Calculated properties

According to LAK on r2SCAN geometries, an O atom (bonded to 1 Ga and 3 Zn at 1.89 to 2.09 Å) (the highest in coupling of 3 such) in amorphous gallium zinc oxide with an atomic Ga:Zn ratio of 1:2 (quenched sample no. 5, free of defects) (remark: such values missed their lab check; a learned potential made the glass) has a NQCC C_Q for ¹⁷O of 2.90 MHz.